DFT results

ZrSiC2 [R3m, #160] by DFT (PBEsol) → calculated direct band gap 0.971 eV
Hf2Mn4Si5 [Ibam, #72] by DFT (PBE) → formation energy -0.57 eV per atom
Zn3SSeTe [P3m1, #156] by SevenNet-0 (machine-learned potential) (remark: without LO-TO splitting) → highest-frequency Γ mode without LO–TO splitting 264 cm-1
Co2NiSe4 [Fd-3m, #227] by DFT (PBEsol) → average volume per atom 16.4 A^3/atom
In2SeS [R3m] by PBE+D3(BJ) → C13 14.06 GPa, C33 34.87 GPa, C44 10.47 GPa, polycrystalline Poisson's ratio ν (Hill average) 0.269
GaAl2P3 [Cc], +2.4% biaxial strain in the (010) plane by DFT (PBE) → average volume per atom 21.6 A^3/atom
MgGeN2 [P3m1, #156] by DFT (r2SCAN) → softest optical mode frequency at q = 0 (negative if unstable) 165.8 cm-1
Ge2Ga2Te5 [P-3m1, #164], +3% biaxial strain in the (0001) plane by r²SCAN+rVV10 → lattice strain perpendicular to the (0001) planes -3.154 %